Simulation summary

crystal & space group & theory & remark & result \\
\hline
In3Zr & I4/mmm & r2SCAN & metallic, and in good metals electrons carry most of the heat & electronic part of the thermal conductivity at 300 K derived from the electrical resistivity via the W–F law 52 W m⁻¹ K⁻¹; Pugh's ratio B/G 1.58; longitudinal elastic wave velocity (vl) 4.42 km/s; transverse elastic wave velocity vt 2.59 km/s; average sound speed v_avg 2.87 km/s; Debye temperature 303 K; theoretical minimum κL 0.67 W m⁻¹ K⁻¹ \\
Hf4InC2As & P-6m2 & r2SCAN & metallic, and in good metals electrons carry most of the heat & electronic part of the thermal conductivity at 300 K derived from the electrical resistivity via the W–F law 34 W m⁻¹ K⁻¹; Pugh's ratio B/G 1.51; longitudinal elastic wave velocity (vl) 5.00 km/s; transverse elastic wave velocity vt 2.96 km/s; average sound speed v_avg 3.28 km/s; Debye temperature 382 K; theoretical minimum κL 0.93 W m⁻¹ K⁻¹ \\
AgIr2Y2 & Immm & r2SCAN & metallic, and in good metals electrons carry most of the heat & electronic part of the thermal conductivity at 300 K derived from the electrical resistivity via the W–F law 26 W m⁻¹ K⁻¹; Pugh's ratio B/G 3.41; longitudinal elastic wave velocity (vl) 4.00 km/s; transverse elastic wave velocity vt 1.84 km/s; average sound speed v_avg 2.07 km/s; Debye temperature 224 K; theoretical minimum κL 0.57 W m⁻¹ K⁻¹ \\
InPt2Mg & P4/mmm & r2SCAN & metallic, and in good metals electrons carry most of the heat & electronic part of the thermal conductivity at 300 K derived from the electrical resistivity via the W–F law 190 W m⁻¹ K⁻¹; Pugh's ratio B/G 2.34; longitudinal elastic wave velocity (vl) 4.29 km/s; transverse elastic wave velocity vt 2.24 km/s; average sound speed v_avg 2.50 km/s; Debye temperature 292 K; theoretical minimum κL 0.75 W m⁻¹ K⁻¹ \\
AlGaZnHf & Pmmm & r2SCAN & metallic, and in good metals electrons carry most of the heat & electronic part of the thermal conductivity at 300 K derived from the electrical resistivity via the W–F law 100 W m⁻¹ K⁻¹; Pugh's ratio B/G 1.44; longitudinal elastic wave velocity (vl) 5.09 km/s; transverse elastic wave velocity vt 3.05 km/s; average sound speed v_avg 3.38 km/s; Debye temperature 398 K; theoretical minimum κL 0.97 W m⁻¹ K⁻¹ \\
Ta4Mo3 & R-3m & r2SCAN & metallic, and in good metals electrons carry most of the heat & electronic part of the thermal conductivity at 300 K derived from the electrical resistivity via the W–F law 68 W m⁻¹ K⁻¹; Pugh's ratio B/G 3.30; longitudinal elastic wave velocity (vl) 4.79 km/s; transverse elastic wave velocity vt 2.23 km/s; average sound speed v_avg 2.51 km/s; Debye temperature 291 K; theoretical minimum κL 0.78 W m⁻¹ K⁻¹ \\
ZrTiC & Pmmn & r2SCAN & metallic, and in good metals electrons carry most of the heat & κe at 300 K (Wiedemann–Franz, PBEsol) 17 W m⁻¹ K⁻¹; Pugh's ratio B/G 1.58; longitudinal elastic wave velocity (vl) 6.77 km/s; transverse elastic wave velocity vt 3.97 km/s; average sound speed v_avg 4.40 km/s; Debye temperature 527 K; theoretical minimum κL 1.3 W m⁻¹ K⁻¹ \\
Ga3RuSc3Ge2 & P-62m & r2SCAN & metallic, and in good metals electrons carry most of the heat & electronic part of the thermal conductivity at 300 K derived from the electrical resistivity via the W–F law 14 W m⁻¹ K⁻¹; Pugh's ratio B/G 1.59; longitudinal elastic wave velocity (vl) 5.64 km/s; transverse elastic wave velocity vt 3.30 km/s; average sound speed v_avg 3.66 km/s; Debye temperature 421 K; theoretical minimum κL 1.0 W m⁻¹ K⁻¹ \\
CaRh3Ga2 & P6/mmm & r2SCAN & metallic, and in good metals electrons carry most of the heat & electronic part of the thermal conductivity at 300 K derived from the electrical resistivity via the W–F law 38 W m⁻¹ K⁻¹; Pugh's ratio B/G 2.12; longitudinal elastic wave velocity (vl) 5.39 km/s; transverse elastic wave velocity vt 2.90 km/s; average sound speed v_avg 3.24 km/s; Debye temperature 374 K; theoretical minimum κL 0.94 W m⁻¹ K⁻¹ \\
Mg2In & P-62m & r2SCAN & metallic, and in good metals electrons carry most of the heat & electronic part of the thermal conductivity at 300 K derived from the electrical resistivity via the W–F law 56 W m⁻¹ K⁻¹; Pugh's ratio B/G 4.34; longitudinal elastic wave velocity (vl) 3.88 km/s; transverse elastic wave velocity vt 1.63 km/s; average sound speed v_avg 1.84 km/s; Debye temperature 194 K; theoretical minimum κL 0.50 W m⁻¹ K⁻¹ \\
copper manganese antimonide & F-43m & r2SCAN & metallic, and in good metals electrons carry most of the heat & κe at 300 K (Wiedemann–Franz, PBEsol) 11 W m⁻¹ K⁻¹; Pugh's ratio B/G 2.13; longitudinal elastic wave velocity (vl) 4.39 km/s; transverse elastic wave velocity vt 2.36 km/s; average sound speed v_avg 2.64 km/s; Debye temperature 295 K; theoretical minimum κL 0.72 W m⁻¹ K⁻¹ \\
ordered TiGa0.5Al1.5 & Cmmm & r2SCAN & metallic, and in good metals electrons carry most of the heat & electronic part of the thermal conductivity at 300 K derived from the electrical resistivity via the W–F law 46 W m⁻¹ K⁻¹; Pugh's ratio B/G 1.36; longitudinal elastic wave velocity (vl) 7.28 km/s; transverse elastic wave velocity vt 4.44 km/s; average sound speed v_avg 4.90 km/s; Debye temperature 583 K; theoretical minimum κL 1.4 W m⁻¹ K⁻¹ \\